[HSE06] cubic CaZrO3 (Pm-3m): calculated band gap = 4.83 eV
[r²SCAN] VWSi4 (C2/m), +1% uniaxial strain along [010]: calculated band gap = 0.00 eV
[LDA] ZrHfSiO6 (P2), ε = +4.5% along [010], all other strain components zero: calculated band gap = 4.46 eV
[GW (G0W0 from PBE)] 4H-SiC, uniaxial [0001] strain of +0.5%: calculated band gap = 3.08 eV [experiment: unstrained SiC (4H, P63mc): band gap = 3.26 eV (indirect)]